Q: What does r2SCAN on r2SCAN+rVV10 geometries give for a Zr atom (in Cl3Zr; bonded to 3 Cl, and to Si of the surface) of the adsorbed product of the step Si-H* + ZrCl4 → Si-ZrCl3* + HCl on hydrogen-passivated Si(100)-2×1 surface with a single H on every dimer atom (coverage 0.85 per nm²) (remark: the product may have lower forms; less sure, as electrons probably drifted into a level that the hole pulls down)?
A: The Bader charge of Zr with the core hole (hole charge included) is 1.81 e and the gain in QTAIM electron population of the adsorbate due to the core hole (exaggerates the charge transfer) is 0.77.